DFT results

Crystal & System & Method & Remark & Result \\
\hline
cyclo[C(CH2CH3)(SiH2)CHCHCHCH] adsorbed on Si-terminated CoSi2(111) & - & rev-vdW-DF2 & - & shortest adsorbate-to-substrate Si–Co bond distance 2.32 Å; nearest-neighbour distance from adsorbate Si to surface Si 2.67 Å; shortest adsorbate-to-substrate C–Co bond distance 2.15 Å; shortest adsorbate-to-substrate C–Si bond distance 2.19 Å; longest intra-adsorbate C-C bond length 1.56 Å; C–Si bond length in the adsorbate 2.00 Å \\
atomic Si adsorbed on Co/Si-terminated CoSi(100) precovered with 7.7 O per nm² & supercell area of 1.17 nm² & rev-vdW-DF2 & the layer rearranges into a lower form than its reference; the layer has a lower arrangement that the search missed & shortest adsorbate-to-substrate Si–Co bond distance 2.35 Å; nearest-neighbour distance from adsorbate Si to surface Si 2.36 Å \\
[CH3][N]1[Si]2[N]([CH3])[C]12[CH3] adsorbed on Co(0001) & - & rev-vdW-DF2 & - & shortest adsorbate-to-substrate Si–Co bond distance 2.19 Å; longest carbon-nitrogen bond length in the adsorbate 1.44 Å; N–Si bond length in the adsorbate 1.86 Å; Si–C bond length in the adsorbate 2.33 Å; d_C–C of the adsorbed species 1.49 Å \\